* AuPt4Zn10 (space group C2/m, no. 12), neutral Au_Pt defect (site 1 of 2), 45-atom cell, from the pure elements: SG4 (remark: doubtful: it includes the strain energy of another functional's geometry) defect formation energy 0.48 eV
* AlCoLa(100) surface (space group P21/c, no. 14), 9.4 Å film: SCAN+rVV10 density of states within about 0.2 eV of the Fermi level 0.790 states/eV per atom
* Bi4In3O12Y (space group P1, no. 1): DFT-HSE06 onset of strong absorption (10 per μm) 4.380 eV, reflectance at 589 nm 15.49 %, refractive index at 589 nm 2.298, extinction coefficient at 589 nm 0.000, refractive index at 193 nm 2.327, extinction coefficient at 193 nm 1.439
* AlGeY (space group I4/mmm, no. 139): TM density of states within about 0.4 eV of the Fermi level 0.425 states/eV per atom
* Rb2Au2SeTe (space group Amm2): HSEsol (remark: doubtful: the cells may differ in a second way, such as a distortion that only some of them made, so their differences needn't come from the stated change) calculated band gap 2.49 eV
* CdO(10-11) surface (space group P63/mmc, no. 194), 8.2 Å film: sX-LDA (remark: doubtful: this k-mesh is coarse for a metal) ionization energy 6.99 eV
* GeIrP (space group Pmn21, no. 31): GAM lowest optical phonon at the zone centre (negative if imaginary) 112.1 cm⁻¹
* AlInS2 (space group C2/m, no. 12), Cl_S defect (2-fold site), 1 in 16: DFT-HSE06 density of states within about 0.4 eV of the Fermi level 0.050 states/eV per atom